DFT results

ordered Mg₂Hf₀.₈₇₅Zr₀.₁₂₅O₄ in C2/m was studied in HSE06 hybrid DFT, where its computed band gap equals 5.49 eV.
Within r2SCAN meta-GGA, an Al₅Co₆Fe(131) slab in Cmmm is found to have an electron work function of 4.36 eV.
W₁₂RhAl₇O₄₈ in P1 was studied in r2SCAN meta-GGA, where its crystallographic density Dx equals 5.15 g/cm^3, its energy relative to competing phases equals 21 meV/atom and its energy of cohesion equals 6.36 eV atom⁻¹.
Sm5Tl2 in Ibam was studied in r2SCAN meta-GGA, where its V/N equals 30.7 Å^3/atom.